[r²SCAN] CaZrTi2O7 (space group C2): theoretical VBM–CBM gap = 4.2 eV
[r²SCAN+D3(BJ)] BiInSb2Se6 (space group Cm): theoretical VBM–CBM gap = 0.7 eV
[HSE06] LaYGaZn (space group F-43m), using the LaYGaAl cell parameters: theoretical VBM–CBM gap = 0.0 eV
[RS-DDH] Na4AuBr2Cl (space group P2/m): theoretical VBM–CBM gap = 3.8 eV
[r²SCAN] NaLiSn2F6 (space group R3) (remark: doubtful): theoretical VBM–CBM gap = 4.4 eV
[PBEsol+DMFT] Ni2AuSn2 (space group P3m1), at p = 12 GPa: theoretical VBM–CBM gap = 0.0 eV
[optB86b-vdW] Cd2Ge2AsP3 (space group C2), uniaxial strain ∥ [100]: +1%: theoretical VBM–CBM gap = 0.5 eV
[AM05] ZnHg3SSeTe2 (space group Cm): theoretical VBM–CBM gap = 0.0 eV
[r²SCAN] 4H-ZnS (space group P63mc), -2.4% uniaxial strain along [11-20]: theoretical VBM–CBM gap = 2.7 eV; vs measured: unstrained ZnS (4H, P63mc): band gap = 3.85 eV
[HSE06] Mn2BiSe (space group C2/m): theoretical VBM–CBM gap = 0.0 eV
[HSE06] KLiCdS2 (space group P3m1): theoretical VBM–CBM gap = 2.7 eV
[HSEsol] BaPbI (space group R-3m), +3% axial strain along [11-20] at fixed cross-section: theoretical VBM–CBM gap = 0.0 eV
[HSE06] Ag2SiS3 (space group Cc), uniaxial strain ∥ [010]: -1%: theoretical VBM–CBM gap = 2.5 eV
[HSE06] RbK2H2F (space group I4/mmm), biaxially strained by +0.75% in the (001) plane: theoretical VBM–CBM gap = 4.8 eV
[HSE06] Ti5TaIr2 (space group P-4m2): theoretical VBM–CBM gap = 0.0 eV
[PBEsol] PtPd3Mn4 (space group I4/mmm), uniaxial strain ∥ [100]: -3.6%: theoretical VBM–CBM gap = 0.0 eV